DFT results

Task: estimate the optPBE-vdW result for Ba2Mn2Rh2As3P in C2 (at 3 GPa).
Answer: electronic density of states near the Fermi level (within about 0.2 eV) 0.562 states/eV per atom

Task: estimate the PBEsol result for MgPd6In in P4/mmm.
Answer: wavenumber of the lowest-lying optical phonon at the Brillouin zone centre (negative if imaginary) 91.83 cm^-1

Q: What does PBEsol give for WRu₂Ni in #123?
A: The atomic volume is 13 Å³/atom.

Task: estimate the SG4 result for CdPb₄SeTe₄ in #44.
Answer: computed min. direct gap 0.762 eV

Q: What does HISS give for cubic RbPbCl₃?
A: The computed band gap Eg is 3.1 eV.

Task: estimate the r2SCAN result for Co₃GaGe₂ in #191 (remark: doubtful: it includes the strain energy of another functional's geometry).
Answer: heat of formation -0.1 eV atom⁻¹

Q: What does PET-OMat-S (machine-learned potential) give for Ni₄PdAgIn₆ in #10?
A: The wavenumber of the lowest-lying optical phonon at the Brillouin zone centre (negative if imaginary) is 41.38 cm^-1.

Task: estimate the PBEsol result for V₄Fe₅Ge in #123.
Answer: magnetic moment 0.3 Bohr magnetons per atom

Task: estimate the PBEsol result for Au₂AgSb in #123 (remark: without LO-TO splitting).
Answer: highest optical phonon frequency at Γ 174 cm^-1

Q: What does r2SCAN give for KAsO₃ in #71?
A: The computed band gap Eg is 4.0 eV.

Q: What does r²SCAN+D3(BJ) give for C₂₈H₂₂O₂S₄ in #14 (3 GPa) (remark: without LO-TO splitting)?
A: The highest optical phonon frequency at Γ is 3263 cm^-1.

Q: What does HSE06 give for Zn₅In₂S₈ in #119?
A: The atomic volume is 22 Å³/atom.